First-principles data

Within HSE06-D3(BJ)//r2SCAN+rVV10 with a ωB97M-V cluster correction, the etch step (*O)3SiF + HF(g) + NH3(g) → (*O)2SiF2 + *OH + NH3(g) (HF breaking the Si-O back bond, with NH3 as the proton's relay) on amorphous SiO₂ with 1.4 × 10¹⁴ free OH groups/cm² (Si center, neighbors before reaction F (1.58 Å), O (1.63 Å), O (1.63 Å) and O (1.65 Å), scission of the 1.65 Å bond, 1.45 nm² cell) (remark: r2SCAN+rVV10 missed its lab check on barriers; a barrierless path may exist; a higher saddle may lie on the way; one patch of a glass that a learned potential made; one site of one small amorphous model; the saddle covers only a later part of the step; the surface is metastable, as it has a lower form) is found to have a reaction barrier relative to the initial structure of the pathway of 0.14 eV, a barrier height relative to the separated reactants of -1.27 eV and an overall activation energy (maximum energy rise from any state to any later state, desorption included) of 0.55 eV.
Within HSE06-D3(BJ)//r2SCAN+rVV10, the etch step Br2(g) → Br (on a further Ge and a further Ge) + Br (on the site's own Ge), with the surface's Ge-Ge parted, and Ge-F formed (the first reaction of Br2 near the Ge-Ge back bond of (*Ge)2GeF2; once the site has reacted with 1 F2) on fluorine-passivated Ge(100)-2×1 surface with one fluorine atom on each dimer atom (simulation cell of 1.28 nm²) (remark: r2SCAN+rVV10 missed its lab check on barriers; another bond may react more easily) is found to have an energy barrier from the adsorbed reactants to the transition state of 0.64 eV, a barrier height relative to the separated reactants of 0.35 eV, a reverse barrier of 1.70 eV and an overall activation energy (maximum energy increase from any state to any subsequent state) of 0.64 eV.
The etch step (*N)2(*NH)SiF + HF(g) + NH3(g) → (*N)2SiF2···*NH2 + NH3(g) (HF adding across the Si-N back bond (to *NH), with NH3 as the proton's relay) on β-phase Si₃N₄(0001) with mixed surface termination, 6.0 OH plus 6.0 NH per nm² (surface area of 1.50 nm² per cell) was studied in ωB97M-V//r2SCAN+rVV10 (remark: r2SCAN+rVV10 missed its lab check on barriers; a lower path may exist; the surface is metastable, as it has a lower form), where its intrinsic activation energy (relative to the adsorbed reactant) equals 1.72 eV, its TS energy relative to separated reactants equals 0.40 eV, its transition-state energy relative to the adsorbed products equals 0.84 eV and its overall energy barrier, desorption included (largest energy rise from any state to any later state) equals 1.72 eV.